a mean-field microkinetic model on r²SCAN+rVV10//rev-vdW-DF2 (worse than guessing on published processes) gives thermal ALD of Ir on Ir(100) from Ir(CH2CHCHCH2)Cp, then N2H4 (doses: 10 Pa for 2 s then 100 Pa for 10 s, with 5 s purges) (remark: this model missed its lab check; the model has no sink for the precursor's carbon, so any that stays limits growth; no growth of Ir, with solid C favoured; that may be false, as this functional puts deposition too far uphill) a net areal density of Ir atoms added per cycle at 100 °C of 0.00 atoms/nm², a net areal density of Ir atoms added per cycle at 200 °C of 0.0062 atoms/nm² and a net areal density of Ir atoms added per cycle at 300 °C of 0.037 atoms/nm².